Simulation summary

Compound & Symmetry & Functional & Result \\
\hline
Ba2ZrRuO6 & P4/mmm & SevenNet-0 (machine-learned potential) & shear modulus (Hill average) 72.97 GPa; Young's modulus (Hill average) 188.2 GPa; elastic constant C11 255.0 GPa; elastic constant C12 94.20 GPa; elastic constant C13 96.82 GPa; elastic constant C33 256.7 GPa \\
Co$_{2}$IP & P-6m2, No. 187 & PET-OMat-S (machine-learned potential) & shear modulus (Hill average) 21.32 GPa; Young's modulus (Hill average) 59.67 GPa; elastic constant C11 156.9 GPa; elastic constant C12 58.84 GPa; elastic constant C13 74.20 GPa; elastic constant C33 165.8 GPa \\
Cu$_{2}$GaInO$_{4}$ & P-6m2, No. 187 & DFT (PBE) & shear modulus (Hill average) 41.73 GPa; Young's modulus (Hill average) 113.1 GPa; elastic constant C11 170.0 GPa; elastic constant C12 79.36 GPa; elastic constant C13 95.53 GPa \\
chalcopyrite CdSnP2 & I-42d & PET-OMAD-S (machine-learned potential) & shear modulus (Hill average) 30.23 GPa; Young's modulus (Hill average) 77.76 GPa; elastic constant C11 86.38 GPa; elastic constant C12 46.96 GPa; elastic constant C13 47.99 GPa; elastic constant C33 87.15 GPa \\
LiAgCl2 & R-3m & PET-MAD-S 1.6 (machine-learned potential) & shear modulus (Hill average) 14.43 GPa; Young's modulus (Hill average) 38.55 GPa; elastic constant C11 54.74 GPa; elastic constant C12 26.36 GPa; elastic constant C13 31.89 GPa; elastic constant C33 66.06 GPa \\
Hg3Cd3SeTe5 & P3m1 & Stillinger-Weber (force field) & shear modulus (Hill average) 18.14 GPa; Young's modulus (Hill average) 47.86 GPa; elastic constant C11 69.67 GPa; elastic constant C12 32.73 GPa; elastic constant C13 29.75 GPa; elastic constant C33 73.22 GPa \\
Eu$_{3}$STe$_{2}$ & P-3m1, No. 164 & DFT (PBE) & shear modulus (Hill average) 26.99 GPa; Young's modulus (Hill average) 65.59 GPa; elastic constant C11 70.72 GPa; elastic constant C12 17.37 GPa; elastic constant C13 26.18 GPa; elastic constant C33 64.57 GPa \\
Co$_{4}$MnP$_{4}$W$_{3}$ & Pm, No. 6 & MACE-MPA-0 (machine-learned potential) & shear modulus (Hill average) 107.5 GPa; Young's modulus (Hill average) 275.9 GPa; Poisson's ratio (Hill average) 0.284; longitudinal speed of sound in a polycrystal 5.595 km/s; transverse speed of sound in a polycrystal 3.074 km/s; elastic Debye temperature 448.7 K \\